First-principles data

formula, space group, case, theory, remark, result
Ga3TeSe2, Cm, -2.4% biaxial strain in the (001) plane, PBE+D3(BJ), -, calculated band-gap energy 0.48 eV
Ni3As, P63/mmc, -, AM05, doubtful: it includes the strain energy of another functional's geometry, ΔE_f -0.16 eV/atom
rhombohedral Li2MoO6Zr, "R3, #146", -, AM05, -, ΔE_f -2.47 eV/atom
trigonal Cd3MgO6Zn2, "P31m, #157", -, PBEsol, without LO-TO splitting, highest optical phonon frequency at Γ 542 cm-1
K2AuYCl6, Fm-3m, on the lattice of K2AuSbCl6, LAK, -, directionally averaged hole effective mass (harmonic mean) 0.922 m0
tetragonal Co6Fe2NiSi3, "I4/mmm, #139", -2% uniaxial strain along [100], vdW-DF-cx, -, magnetic moment 0.99 μ_B/atom
TiRh, P4/mmm, -1% biaxial strain in the (110) plane, PET-OMAD-S (machine-learned potential), -, strain energy per atom 1.985 meV/atom; mean biaxial stress (tension positive) -2.219 GPa
tetragonal HfN5Ti4, "I4/m, #87", -4.5% biaxial strain in the (100) plane, r2SCAN, -, volume 9.4 Å^3/atom
trigonal S5Se3W4, "P3m1, #156", "-1.5% biaxial strain in the (0001) plane, other dimensions held", GFN1-xTB (tight binding), -, average electron effective mass 0.84 m0
orthorhombic O8Si3Sn, "Immm, #71", -, rigid-ion Morse (force field), without LO-TO splitting, highest optical phonon frequency at Γ 1051 cm-1
tetragonal O6PbSnSr2, "P4/mmm, #123", -, LDA, doubtful: it includes the strain energy of another functional's geometry, ΔE_f -2.23 eV/atom
monoclinic Ba2O9SrTi3, "Pm, #6", -2.4% biaxial strain in the (001) plane, rigid-ion Morse (force field), doubtful, volume 12.3 Å^3/atom